Task: estimate the r2SCAN meta-GGA result for NaPb2IO6 [P21/c, monoclinic] (remark: without LO-TO splitting).
Answer: top zone-centre optical mode 705 cm⁻¹

Q: What does HSE06+SOC give for holes in CdZnTeSe [Cc]?
A: The S (900 K, doping 1e+18 cm⁻³) is 631 uV/K, the S (900 K, doping 1e+19 cm⁻³) is 434 uV/K, the S (900 K, doping 1e+20 cm⁻³) is 248 uV/K and the S (900 K, doping 1e+21 cm⁻³) is 102 uV/K.

Q: What does r2SCAN+rVV10 give for Ca2BrClF2 [P4mm]?
A: The root-mean-square displacement of Ca along one axis at 298 K is 0.099 Å, the root-mean-square displacement of Br along one axis at 298 K is 0.104 Å, the root-mean-square displacement of Cl along one axis at 298 K is 0.110 Å and the root-mean-square displacement of F along one axis at 298 K is 0.100 Å.

Task: estimate the r2SCAN meta-GGA result for TiFeCoAl [F-43m].
Answer: vibrational frequency with the highest IR intensity 298 cm⁻¹, highest infrared intensity among the vibrational modes 2631 km/mol, total integrated IR intensity 4524 km/mol and maximum polar LO phonon wavenumber 388 cm⁻¹

Task: estimate the HSE06+SOC result for Y2CdGe2 [P4/mbm, tetragonal].
Answer: intrinsic carrier concentration at 300 K 1.2e+21 cm⁻³, intrinsic carrier concentration at 600 K 1.2e+21 cm⁻³ and intrinsic carrier concentration at 900 K 1.3e+21 cm⁻³

Q: What does r2SCAN meta-GGA give for AgSe2 [Pnnm, orthorhombic]?
A: The temperature coefficient of resistivity at 300 K is 0.34 % per K, the volume resistivity at 77 K is 7.5 micro-ohm cm, the 8 nm wire resistivity at 300 K along the best of three axes is 42 micro-ohm cm, the current-weighted carrier mean free path ℓ (300 K) is 4.7 nm, the transport relaxation time τtr (Drude model, 300 K) is 6.8 fs and the electronic thermal conductivity κe at 300 K estimated using the Wiedemann-Franz law is 21 W/mK.

Task: estimate the r2SCAN meta-GGA result for ytterbium orthoarsenate (YbAsO4) [I41/amd, tetragonal] (at 600 kelvin).
Answer: frequency below which phonons contribute 50% of κL in 100 nm grains 74 cm⁻¹ and frequency below which phonons contribute 90% of κL in 100 nm grains 257 cm⁻¹

Q: What does r2SCAN and HSE06 give for lacunar spinel AlMo4S8 [F-43m, cubic]?
A: The highest electromechanical coupling k² in the thickness-shear mode is 0.0 %, the highest transverse thin-film piezoelectric coefficient e31,f is 0.00 C m⁻² and the energy harvesting figure of merit in the optimum orientation is 0 GPa.

Q: What does HSE06 hybrid DFT give for TmAgSn [P63mc, hexagonal]?
A: The thermoelectric power of the undoped crystal at 300 K is -11 uV/K, the thermoelectric power of the undoped crystal at 600 K is -21 uV/K and the thermoelectric power of the undoped crystal at 900 K is -28 uV/K.

Task: estimate the r2SCAN meta-GGA result for samarium(III) arsenate (SmAsO4) [I41/amd, tetragonal].
Answer: cell volume per atom 14 Å3/atom

Q: What does r2SCAN meta-GGA give for SrGe3S4 [Pm, monoclinic] (at 300 kelvin)?
A: The a-axis lattice thermal conductivity is 1.3 W/mK, the b-axis lattice thermal conductivity is 3.1 W/mK and the lattice thermal conductivity along [001] is 1.2 W/mK.

Q: What does r2SCAN meta-GGA give for Sc3GaO6 [Cmc21, orthorhombic] (remark: without LO-TO splitting)?
A: The top zone-centre optical mode is 718 cm⁻¹.

Q: What does HSE06+SOC give for IrBiAs [P21/c]?
A: The relaxation-time-normalized conductivity at 300 K (undoped, third-highest principal value) is 0.0013 ×10¹⁸ per Ω m s, the relaxation-time-normalized conductivity at 600 K (undoped, third-highest principal value) is 0.11 ×10¹⁸ per Ω m s and the relaxation-time-normalized conductivity at 900 K (undoped, third-highest principal value) is 0.67 ×10¹⁸ per Ω m s.

Task: estimate the HSE06+SOC result for p-type transport in silver hexafluorogermanate (Ag2GeF6) [P21/c, monoclinic] (remark: The holes are so heavy that they may hop rather than move in bands, which the calculation assumes).
Answer: (PF/τ)_max (300 K) 6.8 ×10¹⁰ W/(m K² s), (PF/τ)_max (600 K) 5.5 ×10¹⁰ W/(m K² s) and (PF/τ)_max (900 K) 4.6 ×10¹⁰ W/(m K² s)

Q: What does r2SCAN meta-GGA give for NbP2O7 [P21] (at 300 K)?
A: The median mean free path of heat-carrying phonons is 14 nm, the median velocity of the phonons responsible for heat conduction is 2.9 km/s and the median relaxation time τ of the heat carriers is 4.7 ps.

Q: What does r2SCAN meta-GGA give for ZnGaON [Pmc21] (at 300 K)?
A: The a-axis κph within one 100 nm crystallite is 17 W/mK, the lattice thermal conductivity along the b axis within a single 100 nm grain is 13 W/mK and the phonon thermal conductivity in the c direction inside one 100 nm grain is 14 W/mK.

Task: estimate the r2SCAN+U result for V2OF4 [C2/c, monoclinic] (at 600 kelvin).
Answer: frequency at 50% cumulative lattice thermal conductivity 73 cm⁻¹ and frequency at 90% cumulative lattice thermal conductivity 230 cm⁻¹

Task: estimate the r2SCAN+SOC result for negative charge carriers (e⁻) in hafnium germanate (HfGeO4) [I41/amd, tetragonal].
Answer: S (600 K, doping 1e+18 cm⁻³) -492 uV/K, S (600 K, doping 1e+19 cm⁻³) -297 uV/K and S (600 K, doping 1e+20 cm⁻³) -124 uV/K

Q: What does r2SCAN meta-GGA give for BaHfGe2O7 [C2] (remark: signs depend on the cell's orientation)?
A: The clamped-ion electro-optic coefficient r32 is -0.26 pm/V, the clamped-ion electro-optic coefficient r43 is -0.25 pm/V, the clamped-ion electro-optic coefficient r41 is 0.24 pm/V, the clamped-ion electro-optic coefficient r12 is 0.09 pm/V, the clamped-ion electro-optic coefficient r52 is 0.24 pm/V and the clamped-ion electro-optic coefficient r61 is 0.10 pm/V.

Q: What does r2SCAN meta-GGA give for Cs2TcF6 [P-3m1]?
A: The root-mean-square displacement of Cs along one axis at 0 K is 0.047 Å, the root-mean-square displacement of Tc along one axis at 0 K is 0.040 Å and the root-mean-square displacement of F along one axis at 0 K is 0.072 Å.

Task: estimate the r2SCAN and HSE06 result for Gd5Y3O12 [I212121, orthorhombic].
Answer: piezoelectric stress coefficient e33 maximized over crystal orientation 0.00 C m⁻², maximum d33 over all directions 0.0 pC/N, highest shear-mode piezoelectric charge coefficient 0.1 pC/N, absolute value of the hydrostatic piezoelectric charge coefficient 0.0 pC/N, largest longitudinal piezoelectric voltage constant 0.1 mV m/N and (k_t²)_max 0.0 %

Task: estimate the r2SCAN+rVV10 result for molybdenite (molybdenum(IV) sulfide) [P63/mmc, hexagonal] (at 600 kelvin).
Answer: phonon thermal conductivity 34 W/mK, isotopically pure lattice thermal conductivity 37 W/mK, lattice thermal conductivity of a polycrystal with 100 nm grains 19 W/mK, lattice component of thermal diffusivity 15 mm²/s, CV 2.19 MJ/(m³ K) and anharmonic linewidth/frequency (heat-capacity-weighted, %) 0.44

Task: estimate the r2SCAN meta-GGA result for HfMoSi [Pnma, orthorhombic].
Answer: average frequency weighted by the Hf partial VDOS 128 cm⁻¹, average frequency weighted by the Mo partial VDOS 205 cm⁻¹ and average frequency weighted by the Si partial VDOS 354 cm⁻¹

Task: estimate the r2SCAN+rVV10 and r2SCAN result for MgGa2Te2Se2 [C2, monoclinic] (remark: signs depend on the cell's orientation).
Answer: e14 0.02 C m⁻², e16 -0.11 C m⁻², e21 -0.18 C m⁻², e22 0.02 C m⁻², e23 0.11 C m⁻² and e25 -0.01 C m⁻²